First-principles data

(100) face of Cu2O with 5.6 bridging OH groups per square nanometer, as a model of natively oxidized copper, against amorphous SiO2 with 4.1 OH groups per square nanometer, initial uptake of bis(cyclopentadienyl)dihydridomolybdenum with no inhibitor, precursor partial pressure 10 Pa by transition-state theory on optB88-vdW//r2SCAN+rVV10 (no better than guessing on published processes) (remark: r2SCAN+rVV10 missed its lab check on sticking probabilities; first steps on ideal surfaces, not a film's selectivity; one patch of a glass that a learned potential made; the limits are for a further step that takes 1 s or no time; the slab has a lower form; this approach missed its lab check on selectivity; uptake on SiO2 may be too high; uptake on oxidised Cu may be too low) => lower bound on log₁₀(r_Cu,ox/r_SiO2) for oxidized Cu at 150 °C -13.2, lower bound on log₁₀(r_Cu,ox/r_SiO2) for oxidized Cu at 250 °C -10.5, upper estimate of the log10 relative uptake rate, surface-oxidized Cu versus SiO2, at 150 °C -10.3, upper estimate of the log10 relative uptake rate, surface-oxidized Cu versus SiO2, at 250 °C -8.4